First-principles data

Compound	Case	Method	Remark	Result
α-cristobalite SiO2(101) with 4.9 single silanols per nm²	reaction O-SiH2(NHtBu)* + NH3 → O-SiH(NH2)(NHtBu)* + H2 (co-reactant's ligand exchange; following O-H* + SiH2(NHtBu)2 → O-SiH2(NHtBu)* + tBuNH2; the grafted Si is bonded to one O of the surface), 1.63 nm² cell	HSE06-D3(BJ)//r2SCAN+rVV10	not checked against measurements	adsorption energy before reaction (negative if bound) -0.69 eV; reaction energy (from the separated reactants to the separated products) -0.69 eV
(111) surface of silicon with one Cl atop every top-layer Si atom	etch step (*Si)2SiCl2 + Cl2(g) → (*Si)SiCl3 + *SiCl (Cl2 breaking the Si-Si back bond; once the site has reacted with 1 Cl2), 1.15 nm² cell	r2SCAN+rVV10	not checked against measurements; an adsorbed atom starts beneath the surface; includes the strain of a crowded layer	adsorption energy before reaction (negative if bound) -0.20 eV